According to HSE06 on r²SCAN geometries, an O atom (bonded to 3 In; 2.15 Å from the defect) at interstitial H (charge +1; as a hydroxyl; nearest metals Zn at 2.5 Å, Zn at 2.6 Å, Zn at 2.6 Å, In at 2.7 Å and In at 3.2 Å) in low-density non-crystalline InGaZnO4 (mass density 5.24 g/cm³) (remark: such values missed their lab check; a learned potential made the glass; includes a lasting rearrangement of the glass) has a ¹⁷O quadrupole coupling constant (C_Q) of 4.02 MHz.